First-principles data

| crystal | symmetry | theory | remark | result |
|---|---|---|---|---|
| KNaLa₂V₂O₈ | P4/nmm, #129 | r2SCAN | - | largest atomic moment 0.67 μB; magnetisation 0.00 T; lead of parallel spins over the best other order -70 meV per magnetic atom |
| NiZr₈As₄Te₈ | R3̄m, #166 | r2SCAN | the magnetic order is undecided | largest atomic moment 0.95 μB; magnetisation 0.00 T; size of the spin polarisation at Fermi level 0.00 %; lead of parallel spins over the best other order -2 meV per magnetic atom |
| Ca3Mo2O7 | Cmc21 | r2SCAN | - | largest atomic moment 0.87 μB; magnetisation 0.00 T; lead of parallel spins over the best other order -117 meV per magnetic atom |
| zinc vanadium oxide (Zn₂VO₄) | Imma, #74 | HSE06 | - | largest atomic moment 0.78 μB; magnetisation 0.00 T; lead of parallel spins over the best other order -7 meV per magnetic atom |
| Ce₂AsO₂ | P3̄m1, #164 | r2SCAN | the magnetic order is undecided | largest atomic moment 0.54 μB; magnetisation 0.00 T; size of the spin polarisation at Fermi level 0.00 %; lead of parallel spins over the best other order -2 meV per magnetic atom |
| barium ferrate(VI) | Pnma, #62 | HSE06 | - | largest atomic moment 1.42 μB; magnetisation 0.00 T; lead of parallel spins over the best other order -4 meV per magnetic atom |
| manganese silicide (Mn₃Si₅) | P4̄n2, #118 | r2SCAN | - | largest atomic moment 1.77 μB; magnetisation 0.12 T; size of the spin polarisation at Fermi level 100 %; lead of parallel spins over the best other order 19 meV per magnetic atom |
| LiMn2Si2Te6 | P312 | r2SCAN | - | largest atomic moment 4.39 μB; magnetisation 0.35 T; size of the spin polarisation at Fermi level 91 %; lead of parallel spins over the best other order 47 meV per magnetic atom |